{"compound": "Pb3ZrSn2O9", "space_group": "Pmm2", "system": "(001) biaxial strain, ε = +0.5%", "method": "GGA-PBEsol", "total energy per atom referenced to zero strain [meV/atom]": 0.526, "direction-averaged in-plane stress σip (positive for tension) [GPa]": 1.238}